At the rev-vdW-DF2 level, atomic hydrogen on the bare IrO₂(110) surface (0.83 adsorbates per nm²) (remark: the same calculation in r2SCAN+rVV10 missed its lab check; the thin slab distorts) shows an energy of adsorption, negative when adsorption is favorable of -3.71 eV and a binding energy relative to ½ H₂ (negative = more stable than ½ H₂) of -1.28 eV.
At the r2SCAN+rVV10 level, one CO2 molecule in bond-switching model of amorphous SiO₂ at normal density (passing through one cell's bottleneck ring (7 Si, 7 O), centered 2.5 Å from the nearest glass atom before insertion, nearest contact O···O = 2.49 Å) (remark: the glass is a bond-switching model) shows a diffusion jump length λ of 3.3 Å, a maximum net displacement of a glass atom in the jump over the barrier of 0.2 Å, a migration energy E_m for that individual jump from its shallower side, computed with coarser settings of 0.51 eV and a saddle-point energy of that single hop relative to its lower-energy endpoint (lower-precision settings) of 0.78 eV.